compound & symmetry & case & functional & theoretical smallest valence-to-conduction band gap at the same k-point [eV] \\
\hline
GaAl2Sb3 & P3m1 & -1.2% uniaxial strain along [0001] & DFT-r2SCAN & 0.638 \\
orthorhombic GeSi$_5$ & Pmma, No. 51 & - & WC & 0.594 \\